DFT results

1. ZrBe8Sn7As12P4 (space group P1), (100) surface: r2SCAN (remark: may be polar) specific surface energy 0.91 J/m2
2. orthorhombic HfVIr(130) surface (space group Cmcm, #63): r2SCAN specific surface energy 2.62 J/m2
3. tetragonal Tl2CdGeTe4(310) surface (space group I-42m, #121): r2SCAN+rVV10 specific surface energy 0.38 J/m2
4. monoclinic NaBrO2(11-1) surface (space group P2_1/c, #14): r2SCAN specific surface energy 0.04 J/m2
5. Sc6Ru7Al16 (space group Fm-3m), (331) surface: PBEsol specific surface energy 1.90 J/m2
6. AgCuHgSnTe4 (space group I-4), (103) surface: r2SCAN+rVV10 specific surface energy 0.46 J/m2
7. MgSnO3 (space group R32), (11-20) surface: r2SCAN specific surface energy 1.68 J/m2
8. tetragonal Mg24CdZn4Ni3O32(001) surface (space group I4/mmm, #139): r2SCAN+U specific surface energy 1.02 J/m2
9. Rb2AgErCl6 (space group Fm-3m), (111) surface: r2SCAN+rVV10 specific surface energy 0.30 J/m2
10. CuBe2GaS4 (space group I-42m), (101) surface: r2SCAN specific surface energy 0.71 J/m2
11. SrCa7Zn8O16 (space group Cm), (11-2) surface: r2SCAN specific surface energy 1.15 J/m2
12. orthorhombic Sr2AlGe3(210) surface (space group Pnma, #62): r2SCAN specific surface energy 0.68 J/m2
13. tetragonal Fe4Ni5(211) surface (space group I4/mmm, #139): r2SCAN specific surface energy 2.48 J/m2
14. monoclinic GaAl2P3(13-3) surface (space group Cc, #9): r2SCAN+rVV10 specific surface energy 1.14 J/m2
15. trigonal RuIr2Si2(10-11) surface (space group P-3m1, #164): r2SCAN specific surface energy 2.21 J/m2
16. tetragonal ThMo2Ge2C(112) surface (space group P4/mbm, #127): r2SCAN+rVV10 specific surface energy 1.96 J/m2